Calculated properties

When the etch step (*N)SiF3 + HF(g) + H2O(g) → *NH + H2O(g) + SiF4(g) (HF breaking the last Si-N back bond, with H2O as the proton's relay; once the site has reacted with 2 HF) on β-Si3N4(0001) with surface group densities of 6.0 nm⁻² for OH and 6.0 nm⁻² for NH (cell area 1.50 nm²) is calculated with HSE06-D3(BJ)//r²SCAN+rVV10 (remark: r2SCAN+rVV10 missed its lab check on barriers; the adsorbed state has already changed a bond; the reference surface relaxed to a lower form; the surface is metastable, as it has a lower form), the ΔE‡ relative to the adsorbed reactants is 1.53 eV.

We ran HSE06-D3(BJ)//r²SCAN+rVV10 with a CCSD(T) cluster correction on the etch step (*O)2Si(OH)2 + H2O(g) → (*O)Si(OH)3 + *OH (H2O breaking the Si-O back bond; once the site has reacted with 1 H2O) on α-quartz SiO2(10-10) with 7.6 vicinal silanols per nm² (1.31 nm² cell) (remark: r2SCAN+rVV10 missed its lab check on barriers; a higher saddle may lie on the way) and found that its ΔE‡ relative to the adsorbed reactants is 1.94 eV, its barrier height relative to the separated reactants is 1.31 eV and its Ea,rev is 1.22 eV.

When the reaction AsH2* + H* → AsH* + H2(g) (elimination from an adsorbed fragment; the group's H leaves with the other site's H) at two bonded surface atoms (Ge-AsH2 and Ge-H) on hydrogen-passivated germanium (110) surface outside the reaction site (1.36 nm² supercell) is calculated with r²SCAN+rVV10 (remark: not checked against measurements), the activation barrier is 1.73 eV and the ΔE‡_overall, largest rise from any state to a subsequent one, desorption step included is 1.73 eV.

We ran HSE06-D3(BJ)//r²SCAN+rVV10 on the etch step (*Ge)2(*SiCl)GeCl → (*Ge)2GeCl2 + *Si (Cl moving from its neighbour; once the site has reacted with 1 Cl2) on bare Si0.5Ge0.5(100) in the p(2×2) buckled-dimer reconstruction (cell area 1.22 nm²) (remark: r2SCAN+rVV10 missed its lab check on barriers; one random arrangement of the alloy) and found that its energy barrier is 2.06 eV.

We ran HSE06-D3(BJ)//r²SCAN+rVV10 on the etch step (*Si)Si(OH)3 + HF(g) → *SiH + SiF(OH)3(g) (HF breaking the last Si-Si back bond; once the site has reacted with 2 H2O) on Si(110) with a single hydrogen atom chemisorbed on each first-layer silicon atom (cell area 1.25 nm²) (remark: r2SCAN+rVV10 missed its lab check on barriers) and found that its ΔE‡ relative to the adsorbed reactants is 1.69 eV and its barrier height relative to the separated reactants is 1.23 eV.

We ran RPBE//r²SCAN+rVV10 on the reaction O-AlH2(NEtMe2)* + H2O → O-AlH(OH)(NEtMe2)* + H2 (co-reactant's ligand exchange; following O-H* + AlH3(NEtMe2) → O-AlH2(NEtMe2)* + H2; the grafted Al is bonded to one O and one OH of the surface) on hydroxyl-covered α-Al2O3(0001) surface bearing 15.3 bridging OH groups nm⁻² (1.37 nm² supercell) (remark: r2SCAN+rVV10 missed its lab check on barriers; other bonds change too) and found that its forward reaction barrier from the adsorbed state is 0.57 eV, its transition state energy with respect to the isolated reactants is 0.41 eV and its reverse barrier from the adsorbed products is 1.21 eV.